SrBi2SnO6 (R3), -1.6% biaxial strain in the (10-10) plane by HSE06 => lattice parameter c 15.01 angstrom, D_calc 7.136 g/cm³, nearest-neighbor distance averaged over all atoms 2.110 angstrom, d_min(Bi–first shell) 2.087 angstrom, longest center-to-vertex distance in the Bi coordination polyhedron 3.167 angstrom, ε_zz (z normal to the (10-10) plane) 9.435 %
In6AsSb5 (Pmmm) by PBEsol => DOS within ~0.4 eV of E_F 0.504 states/eV per atom
InGa7Te2Se6 (P3m1), +2.4% (0001) biaxial strain by r2SCAN+D3(BJ) => calculated smallest direct gap 0.370 eV
Ba2CuO2ClBr (I4mm) by MACE-MPA-0 (machine-learned potential) => modulus of rigidity (Hill average) 23.22 GPa, Young's modulus (Voigt–Reuss–Hill average) 58.97 GPa, single-crystal elastic constant C11 96.17 GPa, single-crystal elastic constant C12 45.20 GPa, single-crystal elastic constant C13 29.49 GPa, single-crystal elastic constant C33 38.13 GPa
CH4N2O (P2_12_12), under 1 GPa pressure by rVV10 (remark: doubtful) => a-axis length 3.625 angstrom, lattice constant b 7.196 angstrom, relative volume change -5.556 %
Cs2GeI4 (I4/mmm) by PET-OMAD-S (machine-learned potential) => enthalpy of formation -1.19 eV atom⁻¹
C14H12N2O4 (P-1) by HSE06+D3(BJ) => calculated smallest direct gap 4.059 eV
Ca3RhCu (P2_1/m) by r2SCAN (remark: doubtful) => DOS within ~0.2 eV of E_F 0.350 states/eV per atom